Calculated properties

GGA-PBE predicts that Bi2AsPO8 [C2, no. 5] (on the lattice of Au2AsPO8) has an average distance from each atom to its closest neighbor of 1.733 Å and an average of the 4 shortest interatomic distances from the Bi site of 2.276 Å.

rSCAN gives a freestanding sheet of NbO2 a WF of 7.23 eV.